Formula  Symmetry  System  Functional  Remark  Result
the gas-phase dissociative ionization e⁻ + WClBr → WCl + Br⁺ + 2 e⁻  -  -  B2GP-PLYP-D3(BJ)//ωB97X-D3(BJ)  not checked against measurements; a ground state's spin is unsure  thermochemical onset at 0 K 15.68 eV
AlN (wurtzite), Li content 4.17% and Ti content 8.33% of cation sites  -  stress-free, one quasi-random Al42Ti4Li2N48 cell, lowest unconstrained path found for polarization reversal in 48 formula units  r2SCAN+rVV10  -  transition-state volume per cation 21.46 Å3; c/a (TS) 1.606; calculated energy gap (at the transition state) 2.55 eV
perovskite-type SrTiO3  -  (110) film at +2% biaxial strain, space group Cc, pseudocubic axes a ≤ b  PBEsol on r2SCAN+rVV10 geometries  this method missed its lab check  ion-clamped dielectric constant in the a direction 6.01; ε∞ along b 6.01; optical permittivity ε∞ along c 5.76
unsupported 6-cation-layer ZrO2 (100) slab cleaved from the monoclinic P21/c phase  -  with 4 H2O taken up on each face per 28 Å² cell  r2SCAN+rVV10  not checked against measurements; some molecules are loosely bound and turn easily; sensitive to the arrangement of H  mean Bader charge of H2O bound to no cations (at the face with the lower vacuum level) 0.00 e
MnP-type rhodium silicide  -  (101) top surface, current along [010], single crystal with fully diffuse surfaces  r2SCAN + a Boltzmann size-effect model  not checked against measurements; its bulk resistivity comes from a calculation that missed its lab check  line resistivity at 295 K (5 nm CD, aspect ratio 1) 39.4 μΩ-cm; line resistivity at 295 K (10 nm CD, aspect ratio 1) 31.1 μΩ-cm; line resistivity at 295 K (20 nm CD, aspect ratio 1) 27.2 μΩ-cm
Pb2ZrTiO6  R3m  Sb on Pb's site, on the 3a site with 9 O neighbours at a mean 2.77 Å  DFT-r2SCAN  this charge state isn't settled  Bader charge of the Sb atom in charge state -1 0.89 e
Cl adatom on Al/Sc-terminated Al3Sc(111) at an initial N coverage of 12.1 nm⁻²  -  1.16 nm² cell  rev-vdW-DF2  the surface itself rearranges; the layer rearranges into a lower form than its reference; the layer has a lower arrangement that the search missed; may include a further rebuilding of the surface  minimum adsorbate–surface Cl–Al distance 2.38 Å
Si(nPr)(OMe)3 adsorbed on bare W(110)  -  coverage 0.67 per nm², intact  r2SCAN+rVV10  partly dissociated, with a bond stretched by over 18%; at best metastable, as a reacted form is lower in r2SCAN+rVV10  shortest Si-W bond length between adsorbate and surface 2.60 Å; shortest O-W bond length between adsorbate and surface 2.15 Å; largest change in Si-O bond length on adsorption 0.439 Å; largest change in Si-C bond length on adsorption 0.029 Å; largest change in C-O bond length on adsorption 0.020 Å
indium zinc oxide (amorphous, 5 In per 1 Zn)  -  In atom (bonded to 6 O; 3.91 Å from the defect) (the higher in coupling of 2 such) at an O vacancy holding two H (charge 0; as two H on metals; the missing O was bonded to 4 In and 1 Zn; nearest metals Zn at 1.7 Å, In at 2.4 Å, In at 2.6 Å, In at 2.7 Å and In at 2.7 Å)  HSE06 on r2SCAN geometries  such values missed their lab check, which had only other elements; a learned potential made the glass  C_Q(¹¹⁵In) 238 MHz
the gas-phase dissociation SeHEt⁻ (in loosely held pieces) → SeEt + H⁻  -  -  ωB97M-V//ωB97X-D3(BJ)  not checked against measurements; the ion is at best metastable  dissociation energy (T = 0 K) 2.05 eV
gas-phase dissociative ionization e⁻ + ZnEt(NiPr2) → ZnEt + NiPr2⁺ (rearranged) + 2 e⁻  -  -  B2GP-PLYP-D3(BJ)//ωB97X-D3(BJ)  not checked against measurements  thermochemical onset at 0 K 8.15 eV
reaction TaCl4(g) + e⁻ → TaCl3⁻(g) + Cl(g)  -  -  CCSD(T)//ωB97X-D3(BJ)  not checked against measurements; a ground state's spin is unsure  thermochemical onset at 0 K 2.96 eV
α-cristobalite SiO2(101) with 4.9 single silanols per nm²  -  reaction O-AlEt2* + H → O-AlEt(CH2CH2)* + H2 (hydrogen abstraction by a radical; following O-H* + AlEt3 → O-AlEt2* + C2H6; the grafted Al is bonded to one O and one OH of the surface), 1.63 nm² cell  r2SCAN+rVV10  -  calculated electronic gap of the thin slab model with its surface states prior to the reaction step 4.27 eV; calculated thin-slab Eg at the TS including surface states 2.28 eV
clean (110) surface of molybdenum  -  full inhibitor layer of benzaldehyde (bound by benzaldehyde → C7H5O* + ½ H2), 1.54 nm² cell, 2.0 molecules per nm²  RPBE//r2SCAN+rVV10  r2SCAN+rVV10 missed its lab check on layers' densities and losses  mean ΔE_rxn per molecule -1.37 eV; reaction energy of putting back the most weakly held molecule -1.42 eV
(130) twin boundary in C54 TiSi2  -  with a the shortest axis and c the longest  RPBE  not checked against measurements  EGB 0.668 J/m^2
amorphous InGaZnO4 of low density (4.75 g/cm³)  -  Ga atom (neighbours O at 1.85, 1.87 and 1.89 Å; H at 1.63 Å; nearest metal Ga at 2.81 Å; 1.63 Å from the defect) at an O vacancy holding one H (charge +1; as H on metal; the missing O was bonded to 1 Ga and 2 Zn; nearest metals Ga at 1.8 Å, Zn at 2.1 Å, Zn at 2.8 Å, In at 3.1 Å and Ga at 3.7 Å)  LAK ΔSCF on r2SCAN geometries  not checked against measurements; a learned potential made the glass; without the cell's charged background, about 0.2 eV higher per unit of positive charge  Ga 2p BE shift vs. mean Ga BE of the defect-free film 0.94 eV